Computed values

SevenNet-0 (machine-learned potential) gives LaYGa2O6 (R32) (remark: doubtful: the cell and its end members may not have kept one structure) an energy of mixing from LaGaO3 and YGaO3 in the R-3c structure of 8.296 meV/atom.